First-principles data

Q: What does r2SCAN give for YHfNi in P4/nmm?
A: The Im ε$_{inter}$ at ħω = 3 eV is 15 and the Im ε$_{inter}$ at ħω = 5 eV is 7.1.

Task: estimate the r2SCAN result for Mg$_{2}$AgZn$_{3}$ in Fmmm.
Answer: Im ε$_{inter}$ at ħω = 3 eV 8.6 and Im ε$_{inter}$ at ħω = 5 eV 1.6

Task: estimate the r2SCAN result for NiPd$_{4}$In$_{5}$ in P4/mmm.
Answer: Im ε$_{inter}$ at ħω = 3 eV 9.8 and Im ε$_{inter}$ at ħω = 5 eV 8.2

Q: What does r2SCAN give for MgRh2PdB in P4/mmm?
A: The Im ε$_{inter}$ at ħω = 0.5 eV is 28, the Im ε$_{inter}$ at ħω = 0.75 eV is 19, the Im ε$_{inter}$ at ħω = 1 eV is 22, the Im ε$_{inter}$ at ħω = 1.25 eV is 31, the Im ε$_{inter}$ at ħω = 1.5 eV is 34 and the Im ε$_{inter}$ at ħω = 2 eV is 24.

Task: estimate the r2SCAN result for Mg5Cu2Ga5 in C2/m.
Answer: Im ε$_{inter}$ at ħω = 3 eV 12 and Im ε$_{inter}$ at ħω = 5 eV 3.4

Task: estimate the r2SCAN result for BaAuInSn2 in Imm2.
Answer: Im ε$_{inter}$ at ħω = 3 eV 14 and Im ε$_{inter}$ at ħω = 5 eV 5.0

Q: What does r2SCAN give for Mg$_{2}$Pt$_{9}$Ga in P4/mmm?
A: The Im ε$_{inter}$ at ħω = 0.5 eV is 59, the Im ε$_{inter}$ at ħω = 0.75 eV is 52, the Im ε$_{inter}$ at ħω = 1 eV is 35, the Im ε$_{inter}$ at ħω = 1.25 eV is 31, the Im ε$_{inter}$ at ħω = 1.5 eV is 30 and the Im ε$_{inter}$ at ħω = 2 eV is 27.

Task: estimate the r2SCAN result for LaZnGa$_{2}$ in Cmcm.
Answer: Im ε$_{inter}$ at ħω = 0.5 eV 45, Im ε$_{inter}$ at ħω = 0.75 eV 36, Im ε$_{inter}$ at ħω = 1 eV 39, Im ε$_{inter}$ at ħω = 1.25 eV 32, Im ε$_{inter}$ at ħω = 1.5 eV 34 and Im ε$_{inter}$ at ħω = 2 eV 29

Task: estimate the r2SCAN result for Ag$_{3}$Zn in I4/mmm.
Answer: Im ε$_{inter}$ at ħω = 0.5 eV 42, Im ε$_{inter}$ at ħω = 0.75 eV 8.8, Im ε$_{inter}$ at ħω = 1 eV 3.6, Im ε$_{inter}$ at ħω = 1.25 eV 2.0, Im ε$_{inter}$ at ħω = 1.5 eV 1.3 and Im ε$_{inter}$ at ħω = 2 eV 0.80

Q: What does r2SCAN give for ZrNb2Al in P4/mmm?
A: The Im ε$_{inter}$ at ħω = 0.5 eV is 61, the Im ε$_{inter}$ at ħω = 0.75 eV is 59, the Im ε$_{inter}$ at ħω = 1 eV is 40, the Im ε$_{inter}$ at ħω = 1.25 eV is 31, the Im ε$_{inter}$ at ħω = 1.5 eV is 30 and the Im ε$_{inter}$ at ħω = 2 eV is 28.

Task: estimate the r2SCAN result for Fe$_{6}$CoNi in R$\bar{3}$m.
Answer: Im ε$_{inter}$ at ħω = 3 eV 13 and Im ε$_{inter}$ at ħω = 5 eV 5.6

Q: What does r2SCAN give for CuNb$_{2}$Te$_{4}$ in C2/m?
A: The Im ε$_{inter}$ at ħω = 0.5 eV is 37, the Im ε$_{inter}$ at ħω = 0.75 eV is 19, the Im ε$_{inter}$ at ħω = 1 eV is 12, the Im ε$_{inter}$ at ħω = 1.25 eV is 12, the Im ε$_{inter}$ at ħω = 1.5 eV is 12 and the Im ε$_{inter}$ at ħω = 2 eV is 12.

Q: What does r2SCAN give for Sr2PtGa2 in C2/m?
A: The Im ε$_{inter}$ at ħω = 3 eV is 4.7 and the Im ε$_{inter}$ at ħω = 5 eV is 4.5.

Task: estimate the r2SCAN result for Cu4Au in I4/m.
Answer: Im ε$_{inter}$ at ħω = 0.5 eV 68, Im ε$_{inter}$ at ħω = 0.75 eV 15, Im ε$_{inter}$ at ħω = 1 eV 6.0, Im ε$_{inter}$ at ħω = 1.25 eV 2.9, Im ε$_{inter}$ at ħω = 1.5 eV 1.8 and Im ε$_{inter}$ at ħω = 2 eV 8.4

Task: estimate the r2SCAN result for WPd$_{4}$ in R$\bar{3}$m.
Answer: Im ε$_{inter}$ at ħω = 0.5 eV 97, Im ε$_{inter}$ at ħω = 0.75 eV 77, Im ε$_{inter}$ at ħω = 1 eV 62, Im ε$_{inter}$ at ħω = 1.25 eV 48, Im ε$_{inter}$ at ħω = 1.5 eV 38 and Im ε$_{inter}$ at ħω = 2 eV 26

Task: estimate the r2SCAN result for Mg$_{3}$IrPd$_{2}$ in Cmmm.
Answer: Im ε$_{inter}$ at ħω = 0.5 eV 41, Im ε$_{inter}$ at ħω = 0.75 eV 37, Im ε$_{inter}$ at ħω = 1 eV 34, Im ε$_{inter}$ at ħω = 1.25 eV 27, Im ε$_{inter}$ at ħω = 1.5 eV 22 and Im ε$_{inter}$ at ħω = 2 eV 16